Task: estimate the LDA + Kubo-Greenwood on PBEsol geometries result for randomly placed P atoms on Co sites in hexagonal Co (cobalt metal) in P6₃/mmc (c = 12.0/100 per lattice site, FM starting guess, static ions, averaged over current directions) (remark: not checked against measurements).
Answer: residual resistivity of one spin channel alone (spin parallel to the starting moments) 110 μΩ cm and residual resistivity of one spin channel alone (spin antiparallel to the starting moments) 210 μΩ cm